HfTi2VO8, film with its surfaces parallel to the (001) planes, ~10 Å thick, indexed on the ordered crystal's axes, outermost O replaced by S by HISS → calculated band gap 0.00 eV
InAlPSb [P2_1/m] by r2SCAN+SOC → calculated band gap 0.00 eV